Crystal, Symmetry, Case, Functional, Remark, "Lowest resonance frequency in phonon scattering from the phase shifts, including broad resonances [THz]"
4H-SiC, P63mc, "W on Si's site, 4H polytype, quasi-cubic (k) Si site, charge +1, 1 unpaired electron", PBEsol (partly with r2SCAN force constants) + T-matrix, "not checked against measurements; the defect's scattering is probably a little low; a charged defect's resonance can depend on the cell's size; leaves out scattering by the defect's spin or reorientation; rough, as its electronic state depends on the k-points; the force constants are rough; sensitive to a small gap between the defect's levels", 1.9
rhombohedral indium gallium zinc oxide, "R3m, No. 160", "Mg_Zn defect, ordered host, defect in charge state 0", r2SCAN + T-matrix, "not checked against measurements; the real, disordered material conducts heat much less well", 4.8